First-principles data

DFT (PBEsol) predicts that tetragonal Tl5Sn3 in P4/mmm, No. 123 has a density of states within about 0.2 eV of the Fermi energy of 0.486 states/eV per atom, a stiffness matrix element C11 of 68.12 GPa, a stiffness matrix element C12 of 20.90 GPa, a stiffness matrix element C13 of 32.30 GPa, a stiffness matrix element C33 of 54.22 GPa and a stiffness matrix element C44 of 12.23 GPa.